We ran ωB97M-V/SMD//B3LYP-D4 on the aqueous cleavage of the Si-N bond of Si(NHSiH3)3-NH2 (a cluster model of silicon nitride) by water (helped by acetic acid) (3 additional explicit water molecules, 1 M etchant, associative mechanism) (remark: this method missed its lab check) and found that its Gibbs energy of the reactant complex relative to the separated reactants (25 °C) is -4.1 kJ/mol, its Gibbs energy of the first transition state relative to the separated reactants (Si-O forms, 25 °C) is 35.2 kJ/mol, its Gibbs energy of the first intermediate relative to the separated reactants (adduct, 25 °C) is 20.5 kJ/mol, its Gibbs energy of the second intermediate relative to the separated reactants (adduct, 25 °C) is 13.1 kJ/mol and its Gibbs energy of the product complex relative to the separated reactants (25 °C) is -55.7 kJ/mol. We ran HSE06 on r2SCAN+rVV10 geometries on Lu-doped monoclinic Hf0.5Zr0.5O2 (P21/c) with Lu on 6.25% of cation sites and charge-compensating vacancies on 1.56% of O sites (polar-phase (111) in-plane lattice, ε∥ = 0%, this phase in its lowest-energy epitaxial orientation, single quasirandom Hf15Zr15Lu2O63 supercell) (remark: not checked against measurements; the monoclinic phase is strongly distorted) and found that its computed band gap (counting any defect levels) is 5.28 eV. When gaseous ZnCp2 (name: bis(cyclopentadienyl)zinc) is calculated with ωB97M-V without VV10//ωB97X-D3(BJ) (remark: not checked against measurements), the mean static electronic polarizability is 19.8 Å³. We ran ωB97M-V//r2SCAN+rVV10 on hexafluoroacetylacetone (enol) adsorbed on Si(111), with one H on each top Si atom (coverage 0.87 per nm², reacted: C5H3O2F6 (with H from the surface, on Si)) (remark: not checked against measurements; other products may be lower) and found that its reactive adsorption energy from the gas (negative if exothermic) is -1.86 eV. We ran rev-vdW-DF2 on solid Ga(C9H19N)(C3HF6O)3 (C9H19N has SMILES CC1(C)CCCC(C)(C)N1, C3HF6O has SMILES [O-]C(C(F)(F)F)C(F)(F)F) (hypothetical P21/c molecular crystal with 4 formula units in the primitive cell, packing taken from the In analog) and found that its mean Ga-O bond length is 1.846 Å, its mean Ga-N bond length is 2.034 Å, its shortest intermolecular F-H contact is 2.29 Å, its shortest intermolecular F-F contact is 2.83 Å and its shortest intermolecular H-H contact is 2.40 Å. We ran PBE0-D3(BJ) on the gas-phase reaction SbH2(NEtMe) → SbH3 + MeN=CHMe (remark: not checked against measurements) and found that its reaction enthalpy at 298 K is 57.6 kJ/mol and its reaction entropy at 298 K and 1 bar is 154 J/(mol K). When lithium- and tantalum-codoped wurtzite AlN, with 12.5% and 12.5% of cation sites occupied, respectively (σ = 0, single SQS configuration, Al36Li6Ta6N48) is calculated with r2SCAN+rVV10 (remark: not checked against measurements), the lattice constant a is 3.203 Å and the lattice constant c is 4.867 Å. When an In atom (bonded to 5 O; to 7 O without the defect; 2.38 Å from the defect) at interstitial H (charge -1; as a hydroxyl; nearest metals In at 2.4 Å, In at 2.5 Å, In at 2.6 Å, In at 2.8 Å and In at 3.1 Å) in In2O3 with an amorphous structure is calculated with HSE06 on r2SCAN geometries (remark: such values missed their lab check, which had only other elements; a learned potential made the glass; the structure isn't a minimum in HSE06; metals trap two of the electrons, and in HSE06 such forms are almost never as stable as charge +1; includes a lasting rearrangement of the glass), the quadrupole coupling C_Q of ¹¹⁵In is -201 MHz. When Mo at the Σ5 (210)[001] symmetric tilt grain boundary in fcc Rh (one solute atom per 0.81 nm²) is calculated with PBEsol (remark: the same calculation in r2SCAN missed its lab check), the segregation energy from a substitutional site in bulk Rh (negative if bound) (most stable site) is -0.05 eV. We ran r2SCAN + SOC + Boltzmann transport with a constant mean free path on C15 ZrMo2 in Fd-3m (r2SCAN structure) (remark: not checked against measurements) and found that its transverse orbital magnetoresistance Δρ/ρ (averaged over three axes, with field times mean free path at 100 T nm) is 0.51 %, its transverse orbital magnetoresistance Δρ/ρ (averaged over three axes, with field times mean free path at 1000 T nm) is 23 %, its longitudinal orbital magnetoresistance Δρ/ρ (averaged over three axes, with field times mean free path at 100 T nm) is 0.12 % and its longitudinal orbital magnetoresistance Δρ/ρ (averaged over three axes, with field times mean free path at 1000 T nm) is 4.5 %. When the gas-phase dissociative electron attachment e⁻ + TiHF2 → TiF2 + H⁻ is calculated with PBE0-D3(BJ)//ωB97X-D3(BJ) (remark: not checked against measurements), the thermochemical threshold energy at 0 K is 2.07 eV. We ran transition-state theory on rev-vdW-DF2//r2SCAN+rVV10 on the reaction [C4H7O]* + Ru(EtCp)2 → EtCp* + [C4H7O]Ru(EtCp)* (Ru(EtCp)2 = bis(ethylcyclopentadienyl)ruthenium) at a full inhibitor layer of butanal (bound by butanal → C4H7O* + ½ H2; 4.0 per nm²) on W(110) (clean surface) (in-plane cell area 1.48 nm², pressure of the gas 10 Pa) (remark: not checked against measurements; from a constrained structure, not a true saddle; with estimated vibrations) and found that its log10 of the rate constant of the reaction from the adsorbed state in s⁻¹ (250 °C) is -39.6.